Computed values

With PET-OMat-S (machine-learned potential), we obtain for Ti4CrPt3 (P4/mmm) (remark: without LO-TO splitting) an ω_max(Γ) of 315 cm^-1.

With DFT-r2SCAN, we obtain for trigonal TcRb₂F₆ (P-3m1, #164) (remark: doubtful: the average over energy may be far from the value at the Fermi level itself, and can even change the other way) a near-Fermi-level density of states (DOS, window half-width ≈ 0.2 eV) of 1.790 states/eV per atom.

With DFT-PBEsol, we obtain for rhombohedral AlInSc₃N₅ (R3m, #160) (+0.75% biaxial strain in the (10-10) plane) a volume of 11 Å^3/atom.

With DFT-PBEsol, we obtain for Ba2Ti13O22 (Cmce) an E_f of -3.1 eV atom⁻¹.

With G0W0+BSE, we obtain for monoclinic AsOF (P2₁, #4) a binding energy of the lowest zero-momentum exciton of 1.074 eV, a spectral position of the lowest-energy bright exciton of 5.858 eV and a n_BSE(589 nm) of 1.834.

Calculations on monoclinic HgMgSe₂ (Cm, #8) with DFT-HSE06 yield a computed energy band gap of 1.1 eV.

With DFT-r2SCAN, we obtain for orthorhombic GaCd₃Zr₂ (Fmmm, #69) a volume of 20 Å^3/atom.

With PET-MAD-S 1.6 (machine-learned potential), we obtain for cubic PbAlNb₆ (Pm-3, #200) a VRH shear modulus G of 61.78 GPa, a Young's modulus (Voigt–Reuss–Hill average) of 160.9 GPa, an elastic tensor component C11 of 227.6 GPa, an elastic tensor component C12 of 89.29 GPa, an elastic tensor component C44 of 57.30 GPa and a Poisson's ratio (Voigt–Reuss–Hill average) of 0.302.